## gaseous MnI(CO), name: carbonyliodomanganese
ωB97M-V without VV10//ωB97X-D3(BJ) results
dipole moment: 2.41 D

## gaseous LaCp2F
PBE0-D3(BJ) results
dipole moment: 1.33 D
orbital energy of the HOMO: -6.60 eV
calculated HOMO-LUMO energy gap: 5.15 eV
E_ZPVE: 440.9 kJ/mol
absolute entropy at 298 K (standard state): 473 J/(mol K)
ω of the strongest IR band (harmonic): 786 1/cm